DFT results

- Hg2TeS in P-4m2: GGA-PBEsol bulk modulus K 49 GPa
- AlN$_{3}$Sr$_{3}$ in P6$_{3}$/m: GGA-PBE bulk modulus K 56 GPa
- As$_{2}$Ba$_{3}$P$_{3}$Pd$_{6}$Sb in Cm: PET-OMAD-S (machine-learned potential) bulk modulus K 59 GPa
- Pt2SSe2Te in P3m1: PBE+D3(BJ) bulk modulus K 72 GPa
- In2Ga2P3As in Amm2: r²SCAN bulk modulus K 75 GPa
- Ga5Al2As3Sb4 in R3m: PET-OMat-S (machine-learned potential) bulk modulus K 49 GPa
- Al$_{2}$As$_{5}$Ga$_{2}$In in R3m: GGA-PBEsol bulk modulus K 66 GPa
- N$_{3}$NbTa$_{2}$ in R32: GGA-PBE bulk modulus K 330 GPa
- HfN$_{2}$Nb in P$\bar{6}$m2: PET-MAD-S 1.6 (machine-learned potential) bulk modulus K 238 GPa
- As$_{2}$PSb$_{3}$Sr$_{3}$Zn$_{6}$ in P31m: PET-OMAD-S (machine-learned potential) bulk modulus K 53 GPa
- AlN$_{3}$ScY in P2/m: MACE-MPA-0 (machine-learned potential) bulk modulus K 180 GPa
- Cd2Hg2ZnTe5 in R3m: PET-OMAD-S (machine-learned potential) bulk modulus K 42 GPa
- HfSe$_{4}$Si$_{4}$Zr$_{3}$ in I4mm: PET-OMAD-S+D3(BJ) (machine-learned potential) bulk modulus K 124 GPa
- Ag$_{2}$CuSn in Pmn2$_{1}$: MACE-MPA-0 (machine-learned potential) bulk modulus K 74 GPa
- LaLu$_{2}$O$_{6}$Y in Pm: GGA-PBEsol bulk modulus K 144 GPa
- HfN$_{6}$Nb$_{3}$Ta$_{2}$ in Cm: SevenNet-0 (machine-learned potential) bulk modulus K 306 GPa